DFT results

- LiLaTe2 (R-3m): r2SCAN+rVV10 density 5.29 g/cm³, energy above competing phases 30 meV/atom, cohesive energy 4.29 eV/atom
- Cd<sub>3</sub>Cl<sub>8</sub>Mg (R-3m): r2SCAN+rVV10 density 3.71 g/cm³
- grossite Al<sub>4</sub>CaO<sub>7</sub>: PBEsol density 2.89 g/cm³; vs expt.: density = 2.91 g/cm³ (293 K)
- HPd<sub>3</sub>Tl (Pm-3m): r2SCAN+rVV10 density 12.91 g/cm³, energy above competing phases -96 meV/atom, cohesive energy 3.91 eV/atom, states at Fermi level 0.08 per eV per atom
- La<sub>2</sub>Rh<sub>2</sub>Y (R-3): r2SCAN+rVV10 density 7.57 g/cm³, energy above competing phases 11 meV/atom, cohesive energy 5.58 eV/atom, states at Fermi level 0.70 per eV per atom
- O<sub>11</sub>Rb<sub>2</sub>Si<sub>5</sub> (C2): r2SCAN+rVV10 density 2.70 g/cm³, energy above competing phases 51 meV/atom, cohesive energy 6.05 eV/atom
- Cd<sub>3</sub>LaP<sub>3</sub> (P6<sub>3</sub>/mmc): r2SCAN+rVV10 density 5.61 g/cm³, cohesive energy 3.35 eV/atom
- Cl<sub>2</sub>PdS<sub>6</sub> (Cmce): vdW-DF3-opt2 density 3.01 g/cm³, energy above competing phases 31 meV/atom
- GaMgNi<sub>2</sub> (Fm-3m): r2SCAN density 7.01 g/cm³, cohesive energy 3.77 eV/atom, states at Fermi level 0.56 per eV per atom
- AlPt<sub>2</sub>Zr (P6<sub>3</sub>/mmc): r2SCAN density 12.30 g/cm³, cohesive energy 6.40 eV/atom, states at Fermi level 0.57 per eV per atom
- BaFH (Pnma): r2SCAN density 4.64 g/cm³, energy above competing phases 1 meV/atom, cohesive energy 4.15 eV/atom
- Ga<sub>4</sub>Nb<sub>5</sub> (P6<sub>3</sub>/mcm): r2SCAN density 8.28 g/cm³, energy above competing phases 16 meV/atom, cohesive energy 5.26 eV/atom, states at Fermi level 0.37 per eV per atom